melt-quenched amorphous InGaZnO₄ (quench rate 270 K/ps), O atom (bonded to 2 In and 2 Zn; 3.70 Å from the defect) at interstitial H (charge +1; as a hydroxyl; nearest metals Ga at 2.5 Å, In at 2.7 Å, Zn at 3.0 Å, In at 3.2 Å and Ga at 3.6 Å)
functional: HSE06 on r2SCAN geometries
remark: such values missed their lab check; a learned potential made the glass
¹⁷O NMR quadrupolar coupling parameter C_Q: -1.81 MHz